With HSE06+D3(BJ), we obtain for SAsF3 (Pnma) a theoretical minimum direct energy gap of 3.622 eV. With PBEsol+DMFT, we obtain for C12H12Br4CuN2 (P-1, no. 2) (-0.8% biaxial strain in the (100) plane) a largest long-lived d-shell local moment in the paramagnetic state of 0.242 μ_B and an instantaneous d-shell moment (maximum over sites) of 0.563 μ_B. Calculations on Au2Sn3Pb (P-4m2, no. 115) with PBEsol yield a volume per atom of 25.5 Å³/atom. Calculations on Ag2CoSiTe4 (I-42m, no. 121) (+2.4% biaxial strain in the (001) plane) with PBEsol+DMFT yield a largest long-lived d-shell local moment in the paramagnetic state of 1.923 μ_B and an instantaneous d-shell moment (maximum over sites) of 2.018 μ_B. Calculations on CoNiMn2 (P-6m2, no. 187) (on the lattice of CoNiPt2) with LDA yield a magnetization M of 2.29 μB/atom. With BEEF-vdW, we obtain for Co4Pt5Ni (P4/mmm, no. 123) (at 1.5 GPa) a density of states N(E) averaged over approximately EF ± 0.2 eV of 1.111 states/eV per atom, a spin polarisation in the vicinity of the Fermi level of -63.23 % and a maximum atom-resolved spin moment of 1.939 μ_B. Calculations on V3MoC4 (P4/mmm) (on the lattice of V3CrC4) with PBEsol yield a density of states N(E) averaged over approximately EF ± 0.2 eV of 0.483 states/eV per atom, a VRH shear modulus G of 254.5 GPa, a polycrystalline Young's modulus (Hill) of 638.2 GPa, an elastic stiffness constant C11 of 757.8 GPa, an elastic stiffness constant C12 of 366.4 GPa and an elastic stiffness constant C13 of 180.6 GPa. With HSE06+D3, we obtain for C5H9NO6S (P-1, no. 2) (+3% uniaxial strain along [001], other dimensions held) a theoretical band gap of 4.65 eV. With r2SCAN, we obtain for InAl5P2As4 (P3m1, no. 156) (at 0.5 GPa) a harmonic average of the effective mass of holes over crystal directions of 0.312 mₑ. Calculations on Ru2Co7Ni (P3m1, no. 156) (at 20 GPa) with r2SCAN yield a density of states N(E) averaged over approximately EF ± 0.2 eV of 0.829 states/eV per atom, a spin polarisation in the vicinity of the Fermi level of -31.91 % and a maximum atom-resolved spin moment of 1.820 μ_B. Calculations on TiNbPd8 (P4/m) with MACE-MPA-0 (machine-learned potential) yield a volume per atom of 15.5 Å³/atom. Calculations on CuGa2PS2 (I-4m2, no. 119) with MACE-MPA-0 (machine-learned potential) yield a volume per atom of 19.9 Å³/atom. Calculations on Pb2Si3O8 (C2/m, no. 12) with HSE06 yield a density ρ of 5.863 g/cm³, a ⟨dNN⟩ of 1.829 Å, a cell parameter a of 14.70 Å, a cell parameter along the b axis of 5.461 Å, a lattice constant c of 4.677 Å and a β angle of the conventional unit cell of 109.0 deg. With rSCAN, we obtain for WAs2 (Cmc21) (-1.5% uniaxial strain along [001]) a density of states N(E) averaged over approximately EF ± 0.2 eV of 0.185 states/eV per atom. Calculations on Nb5B6 (Cmmm, no. 65) (+1% uniaxial strain along [010]) with r2SCAN yield a volume per atom of 10.9 Å³/atom. Calculations on Hf2Zr2C3O (R-3m) (at 10 GPa) with HISS+SOC yield a density of states N(E) averaged over approximately EF ± 0.2 eV of 0.215 states/eV per atom. With vdW-DF-cx+SOC, we obtain for PuS (Pm-3m, no. 221) a magnetization M of 2.69 μB/atom. Calculations on ScTiAg4 (P4/mmm, no. 123) with r2SCAN yield a density of states N(E) averaged over approximately EF ± 0.2 eV of 0.355 states/eV per atom, a spin polarisation in the vicinity of the Fermi level of 8.17 % and a maximum atom-resolved spin moment of 0.755 μ_B. With PBEsol, we obtain for CsK2Au3Sb2 (R-3m) a bulk elastic modulus of 22 GPa. With vdW-DF, we obtain for Bi5As4Te (Immm, no. 71) a theoretical band gap of 0.00 eV. Calculations on La2Ir4GaPb3 (P-4m2) with r2SCAN+SOC yield a density of states N(E) averaged over approximately EF ± 0.2 eV of 0.566 states/eV per atom. With PET-OMAD-S (machine-learned potential), we obtain for MoZrW2C4 (P2/m, no. 10) a lowest optical phonon frequency at Γ (imaginary shown as negative) of -166.7 cm-1. Calculations on Pt5Cu (P-62m, no. 189) with r2SCAN yield a density of states N(E) averaged over approximately EF ± 0.2 eV of 1.556 states/eV per atom, a VRH shear modulus G of 58.12 GPa, a polycrystalline Young's modulus (Hill) of 161.7 GPa, an elastic stiffness constant C11 of 363.2 GPa, an elastic stiffness constant C12 of 216.4 GPa and an elastic stiffness constant C13 of 183.1 GPa. With PET-OMAD-S (machine-learned potential), we obtain for h-ZrRuP (P-62m) (-0.5% biaxial strain in the (11-20) plane) a strain energy Es of 0.880 meV per atom and an average in-plane stress (tensile positive) of -1.854 GPa. With PBEsol+DMFT, we obtain for Cs2KVI6 (Fm-3m, no. 225) a largest long-lived d-shell local moment in the paramagnetic state of 2.156 μ_B and an instantaneous d-shell moment (maximum over sites) of 2.410 μ_B. With HSE06, we obtain for Pb2Y2ZnW2O12 (R-3, no. 148) a theoretical minimum direct energy gap of 3.786 eV. Calculations on C4H8N3O4P (P1, no. 1) with rVV10 yield a theoretical minimum direct energy gap of 3.368 eV. Calculations on Zr3NbCN3 (P4/mmm) with r2SCAN yield a theoretical band gap of 0.00 eV. With PBEsol, we obtain for Sr5Ca (P4/mmm, no. 123) a volume per atom of 49.3 Å³/atom. With PBEsol, we obtain for VMnIrRh (Pmmm) (remark: doubtful) a density of states N(E) averaged over approximately EF ± 0.2 eV of 0.833 states/eV per atom, an average vF of 4.171 10⁵ m/s, a spin polarisation in the vicinity of the Fermi level of -32.39 %, a VRH shear modulus G of 152.0 GPa, a polycrystalline Young's modulus (Hill) of 382.5 GPa and a maximum atom-resolved spin moment of 2.168 μ_B. With PBEsol+DMFT, we obtain for Mn3Ir4Ga (Pmmm, no. 47) (-2.4% biaxial strain in the (001) plane, other dimensions held) a largest long-lived d-shell local moment in the paramagnetic state of 2.414 μ_B and an instantaneous d-shell moment (maximum over sites) of 2.920 μ_B. Calculations on GaBiS2 (R-3m, no. 166) with WC yield a theoretical band gap of 0.00 eV.